DFT results

When the initial uptake of MoO2Br2 with no inhibitor on bare TiN(100) vs. a-SiO2, σ(OH) = 4.1 nm⁻² (precursor at 10 Pa) is calculated with transition-state theory on rev-vdW-DF2//r²SCAN+rVV10 (no better than guessing on published processes) (remark: this method missed its lab check on sticking probabilities; first steps on ideal surfaces, not a film's selectivity; one patch of a glass that a learned potential made; the limits are for a further step that takes 1 s or no time; the slab has a lower form; this approach missed its lab check on selectivity; uptake on TiN(100) may be too high), the lower bound on log10 of the TiN(100):SiO2 uptake-rate ratio at 250 °C is 3.4, the lower bound on log10 of the TiN(100):SiO2 uptake-rate ratio at 400 °C is 3.8, the lower bound on log10 of the TiN(100):SiO2 uptake-rate ratio at 550 °C is 4.0, the upper limit of log10 of the uptake rate on TiN(100) over that on SiO2 at 250 °C is 6.5, the upper limit of log10 of the uptake rate on TiN(100) over that on SiO2 at 400 °C is 6.2 and the upper limit of log10 of the uptake rate on TiN(100) over that on SiO2 at 550 °C is 6.0.